Simulation summary

r²SCAN run on Ta impurity at the Σ5 (310)[001] symmetric tilt grain boundary in face-centered cubic Cu, substituting on the most open Cu site, one solute atom per 0.81 nm² (remark: this method missed its lab check) finished: solute segregation energy, referenced to a substitutional site in bulk Cu (negative values favour segregation) = -1.10 eV